* CCu<sub>2</sub> (#58): r2SCAN volumetric mass density 7.21 g/cc, energy above the lowest-energy combination of other phases 877 meV/atom, cohesive energy of the solid 4.26 eV/atom, DOS at the Fermi level 0.49 per eV per atom
* BiMoO<sub>4</sub> (#36): r²SCAN+rVV10 volumetric mass density 7.88 g/cc, energy above the lowest-energy combination of other phases 72 meV/atom, cohesive energy of the solid 5.14 eV/atom, DOS at the Fermi level 0.26 per eV per atom
* CO<sub>5</sub>Zn<sub>3</sub> (#5), ISPIN = 1: r²SCAN+rVV10 volumetric mass density 5.09 g/cc, cohesive energy of the solid 4.54 eV/atom
* F<sub>6</sub>LiV<sub>2</sub> (#150): r²SCAN+U volumetric mass density 3.68 g/cc, energy above the lowest-energy combination of other phases 17 meV/atom
* BSc<sub>4</sub> (#164): r2SCAN volumetric mass density 3.11 g/cc, energy above the lowest-energy combination of other phases 30 meV/atom, cohesive energy of the solid 4.70 eV/atom, DOS at the Fermi level 0.73 per eV per atom
* Fe<sub>5</sub>GaMn<sub>2</sub>N<sub>8</sub> (#119): r2SCAN volumetric mass density 5.36 g/cc, cohesive energy of the solid 4.68 eV/atom, DOS at the Fermi level 0.259 per eV per atom
* AlGeTaO6 (P42nm): r²SCAN+U volumetric mass density 6.97 g/cc
* InC2 (P21/m): r²SCAN+rVV10 volumetric mass density 4.56 g/cc, energy above the lowest-energy combination of other phases 101 meV/atom, cohesive energy of the solid 5.92 eV/atom, DOS at the Fermi level 0.22 per eV per atom
* VN2O7 (P-1): r²SCAN+U+rVV10 volumetric mass density 2.34 g/cc, energy above the lowest-energy combination of other phases 45 meV/atom
* CuIrO<sub>2</sub> (#2): r2SCAN volumetric mass density 10.73 g/cc, energy above the lowest-energy combination of other phases 123 meV/atom, cohesive energy of the solid 4.79 eV/atom, DOS at the Fermi level 0.44 per eV per atom
* CoAu2Mo2Te5 (P21/m): r²SCAN+rVV10 volumetric mass density 9.21 g/cc, energy above the lowest-energy combination of other phases 69 meV/atom, cohesive energy of the solid 3.86 eV/atom, DOS at the Fermi level 0.15 per eV per atom
* CoMgSb<sub>6</sub> (#12): r²SCAN+rVV10 volumetric mass density 6.37 g/cc, energy above the lowest-energy combination of other phases 99 meV/atom, cohesive energy of the solid 3.03 eV/atom, DOS at the Fermi level 0.15 per eV per atom
* Ge<sub>2</sub>Se<sub>4</sub>Ta (#156): r²SCAN+rVV10 volumetric mass density 6.78 g/cc, energy above the lowest-energy combination of other phases 20 meV/atom, cohesive energy of the solid 4.42 eV/atom, DOS at the Fermi level 0.14 per eV per atom
* Ga<sub>3</sub>O<sub>4</sub> (#166): r2SCAN volumetric mass density 5.43 g/cc, energy above the lowest-energy combination of other phases 243 meV/atom, cohesive energy of the solid 4.59 eV/atom, DOS at the Fermi level 0.12 per eV per atom
* AuS<sub>3</sub>Sb (#62): r²SCAN+rVV10 volumetric mass density 6.13 g/cc, energy above the lowest-energy combination of other phases 194 meV/atom, cohesive energy of the solid 3.17 eV/atom
* Al<sub>2</sub>GeS (#122): r2SCAN volumetric mass density 3.01 g/cc, energy above the lowest-energy combination of other phases 41 meV/atom, cohesive energy of the solid 4.01 eV/atom
* BeMo<sub>2</sub>N<sub>4</sub>Zn (#156): r2SCAN volumetric mass density 6.96 g/cc, energy above the lowest-energy combination of other phases 20 meV/atom, cohesive energy of the solid 5.12 eV/atom
* CsEu<sub>2</sub>F<sub>7</sub> (#65): r²SCAN+rVV10 volumetric mass density 5.09 g/cc, energy above the lowest-energy combination of other phases 71 meV/atom, cohesive energy of the solid 4.97 eV/atom
* CdV2O6 (Pbcn): r2SCAN volumetric mass density 5.17 g/cc, energy above the lowest-energy combination of other phases 22 meV/atom, cohesive energy of the solid 5.33 eV/atom; vs experimental value: CdV2O6 (C2/m): density = 4280 kg/m³, or 4.28 g/cm³
* Sb<sub>5</sub>Sn<sub>3</sub>Ti (#6): PBEsol volumetric mass density 7.04 g/cc, DOS at the Fermi level 0.39 per eV per atom
* CaCo<sub>2</sub>Nd (#160): r2SCAN volumetric mass density 5.00 g/cc, DOS at the Fermi level 0.47 per eV per atom
* HfSi<sub>3</sub> (#51): r2SCAN volumetric mass density 6.28 g/cc, energy above the lowest-energy combination of other phases 117 meV/atom, cohesive energy of the solid 5.40 eV/atom, DOS at the Fermi level 0.22 per eV per atom
* MnZn2Ga2P4 (Cm): r²SCAN+rVV10 volumetric mass density 4.52 g/cc, energy above the lowest-energy combination of other phases 44 meV/atom, cohesive energy of the solid 3.40 eV/atom, DOS at the Fermi level 0.08 per eV per atom
* Hf2ZrTaFe8 (P3m1): r2SCAN volumetric mass density 10.35 g/cc, energy above the lowest-energy combination of other phases 19 meV/atom, cohesive energy of the solid 5.49 eV/atom, DOS at the Fermi level 0.58 per eV per atom
* BiNbO<sub>3</sub> (#2): r²SCAN+rVV10 volumetric mass density 7.30 g/cc, energy above the lowest-energy combination of other phases 43 meV/atom, cohesive energy of the solid 5.84 eV/atom, DOS at the Fermi level 0.03 per eV per atom
* Cu<sub>5</sub>FeO<sub>13</sub>Rh<sub>6</sub> (#156): r²SCAN+U volumetric mass density 6.84 g/cc, energy above the lowest-energy combination of other phases 15 meV/atom
* B<sub>3</sub>MnRe<sub>3</sub>Tc<sub>3</sub> (#186): r2SCAN volumetric mass density 13.47 g/cc, energy above the lowest-energy combination of other phases 2 meV/atom, cohesive energy of the solid 6.63 eV/atom, DOS at the Fermi level 0.48 per eV per atom
* Mo5N4 (Cm): r2SCAN volumetric mass density 9.27 g/cc, energy above the lowest-energy combination of other phases 22 meV/atom, cohesive energy of the solid 5.72 eV/atom, DOS at the Fermi level 0.41 per eV per atom
* Be<sub>37</sub>P<sub>26</sub>Si<sub>5</sub> (#21): r2SCAN volumetric mass density 2.28 g/cc, energy above the lowest-energy combination of other phases 45 meV/atom, cohesive energy of the solid 3.99 eV/atom
* GeTaW<sub>2</sub> (#12): r2SCAN volumetric mass density 15.81 g/cc, energy above the lowest-energy combination of other phases 49 meV/atom, cohesive energy of the solid 7.06 eV/atom, DOS at the Fermi level 0.30 per eV per atom
* AuGe2BO6 (C2): r2SCAN volumetric mass density 5.66 g/cc, energy above the lowest-energy combination of other phases 115 meV/atom, cohesive energy of the solid 5.07 eV/atom
* O<sub>4</sub>RuZr (#14): r2SCAN volumetric mass density 6.37 g/cc, energy above the lowest-energy combination of other phases 72 meV/atom, cohesive energy of the solid 6.29 eV/atom